| formula | symmetry | method | remark | result |
|---|---|---|---|---|
| ZnSeO₃ | P2₁/c, no. 14 | r²SCAN | - | second-order elastic constant C46 8.7 GPa |
| AgMn(SeO₄)₂ | P1̄, no. 2 | r²SCAN | - | second-order elastic constant C45 0.9 GPa; second-order elastic constant C46 -2.7 GPa; second-order elastic constant C56 4.6 GPa |
| La6In2ON | Fm-3m | r2SCAN+rVV10 | - | second-order elastic constant C11 136 GPa; second-order elastic constant C12 40.1 GPa; second-order elastic constant C44 42.0 GPa |
| La₃SnO₂ | I4/mmm, no. 139 | r²SCAN | elastically unstable | second-order elastic constant C11 92.3 GPa; second-order elastic constant C12 146 GPa; second-order elastic constant C13 44.9 GPa; second-order elastic constant C33 139 GPa; second-order elastic constant C44 27.7 GPa; second-order elastic constant C66 57.9 GPa |
| La₄PdAu₃ | Pmm2, no. 25 | r²SCAN | - | second-order elastic constant C11 89.0 GPa; second-order elastic constant C12 56.9 GPa; second-order elastic constant C13 53.8 GPa; second-order elastic constant C22 96.9 GPa; second-order elastic constant C23 64.9 GPa; second-order elastic constant C33 96.4 GPa |
| C₁₁H₉CuN₂O₆P | P1̄, no. 2 | r2SCAN+rVV10 | - | second-order elastic constant C44 14.4 GPa; second-order elastic constant C55 9.6 GPa; second-order elastic constant C66 9.8 GPa; second-order elastic constant C14 -2.8 GPa; second-order elastic constant C15 -0.5 GPa; second-order elastic constant C16 -2.3 GPa |
| C₃H₃O₃N₂Br | P2₁/m, no. 11 | r2SCAN+rVV10 | - | second-order elastic constant C46 -0.2 GPa |
| PdSb₂S₄ | P2₁/c, no. 14 | r2SCAN+rVV10 | - | second-order elastic constant C44 30.4 GPa; second-order elastic constant C55 14.8 GPa; second-order elastic constant C66 11.2 GPa; second-order elastic constant C15 -2.0 GPa; second-order elastic constant C25 10.0 GPa; second-order elastic constant C35 -14.5 GPa |
| BaLaNi₂ | Amm2, no. 38 | r²SCAN | - | second-order elastic constant C44 12.5 GPa; second-order elastic constant C55 12.4 GPa; second-order elastic constant C66 9.7 GPa |
| SnSb6Te10 | R-3m | r2SCAN+rVV10 | - | second-order elastic constant C11 78.0 GPa; second-order elastic constant C12 19.5 GPa; second-order elastic constant C13 20.4 GPa; second-order elastic constant C33 36.4 GPa; second-order elastic constant C44 23.6 GPa; second-order elastic constant C14 -12.0 GPa |
| GdY₃(PO₄)₄ | Cm, no. 8 | r²SCAN | - | second-order elastic constant C44 49.2 GPa; second-order elastic constant C55 111 GPa; second-order elastic constant C66 41.5 GPa; second-order elastic constant C15 19.4 GPa; second-order elastic constant C25 34.0 GPa; second-order elastic constant C35 29.4 GPa |
| CoIr | P6̄m2, no. 187 | r²SCAN | - | second-order elastic constant C11 519 GPa; second-order elastic constant C12 192 GPa; second-order elastic constant C13 160 GPa; second-order elastic constant C33 519 GPa; second-order elastic constant C44 117 GPa |